Calculated properties

Compound  Symmetry  Theory  Remark  ΔEf [eV/atom]
Ba2BiPbO6  C2/m  r2SCAN  -  -1.96
HfSi3O8  No. 10  PBE  doubtful: it includes the strain energy of another functional's geometry  -2.67